Computed values

| formula | symmetry | method | result |
|---|---|---|---|
| Sr2InO(OH)3 | R3m | HSE06 hybrid DFT | theoretical least direct gap 2.47 eV |
| Li₂Ba₃Te₂F₄ | I4/mmm, No. 139 | HSE06 hybrid DFT | theoretical least direct gap 3.43 eV |
| Zn₅Si₃P₆Te₂ | I4̄3m, No. 217 | r2SCANh | theoretical least direct gap 1.65 eV; theoretical band gap with spin-orbit coupling 1.51 eV; density 4.25 g/cm³; energy above competing phases 75 meV/atom |
| PoCO₃ | R3m, No. 160 | HSE06 hybrid DFT | theoretical least direct gap 2.09 eV |